single-layer GaSe-structured InTe atop a polar single layer of α-In2Se3-structured Ga2Se3 (√3×√3 on 2×2 cells, rotated by 30°, the polar layer strained to fit, as the polar layer's dipole switches from away from GaSe-type InTe to toward it) was studied in rev-vdW-DF2 (remark: not checked against measurements), where its change in the electric potential rise from the lower to the upper vacuum region equals 2.101 V and its change in the mean electrostatic potential at GaSe-type InTe's atoms relative to the polar layer's equals 0.980 V.